compound	space group	system	method	remark	calculated energy gap [eV]	expt.
ZrTe2 (zirconium ditelluride)	P-3m1	-	PW91	-	0.00	-
ordered Sn0.5Ge0.5O	Imma	-	HSE06	-	0.80	-
ordered Sn0.5Ge0.5Bi2Te4	-	isolated sheet, uniaxial strain of +2% in the sheet plane, transverse to the shortest primitive vector, no Poisson relaxation	HSEsol	doubtful: the step to a band edge, which was taken from another method's bands, may not hold here	0.35	-
KAgH2O2	Pm	-	HSE06	-	2.64	-
Ga2PAs	P3m1	P3m1 order with 33% unlike pairs	HSE06@PBE	-	1.80	GaP0.5As0.5 (alloy, F-43m): band gap = 2.05 eV
HfWS2Se2	-	isolated sheet, same cell size and shape as HfZrS2Se2	PBE	-	0.00	-
HfTi2N3	I4/mmm	-1.2% biaxial strain in the (100) plane	TPSS	-	0.00	-
lutetium gallium oxide (LuGa3O6)	Cm	-	RPBE	-	2.44	-